Ti₂N in No. 136, interstitial C (Cᵢ), competing low-energy geometry, C_N plus the kicked-out N in an off-lattice position, C coordination: 6 Ti + 1 N, d(C–nearest ideal N site) = 0.13 Å | DFT (r2SCAN) | shortest C-Ti distance: 2.05 Å | shortest C-N distance: 2.59 Å